Simulation summary

Calculations on the reaction O-H* + O-V(NMe2)3* → (O)2V(NMe2)2* + HNMe2 (later ligand exchange; following O-H* + V(NMe2)4 → O-V(NMe2)3* + HNMe2; the grafted V is bonded to one O of the surface) on a-SiO2 surface, OH coverage 4.1 nm⁻² (1.45 nm² surface cell) with HSE06-D3(BJ)//r2SCAN+rVV10 (remark: r2SCAN+rVV10 missed its lab check on barriers; a higher saddle may lie on the way; one patch of a glass that a learned potential made) yield a barrier height of 0.65 eV, a reverse activation barrier measured from the adsorbed final state of 0.50 eV and an energetic span δE, max(Ej − Ei) with state j after state i, desorption included of 0.75 eV.